Ru(0001) with a quarter monolayer of atomic oxygen adsorbed at hcp hollows in a (2×2) arrangement, surface Ru atom (bonded to 9 Ru, and to Cl of the adsorbate; 1.2 Å below the adsorbate-free surface's top heavy atom; one of 2 alike) beside intact adsorbed AlMeCl2, θ = 0.99 nm⁻²; r2SCAN+rVV10; d_min(Ru–Ru) 2.58 Å; longest Ru–Ru bond length 2.74 Å; Ru–Cl(ads) bond length 2.64 Å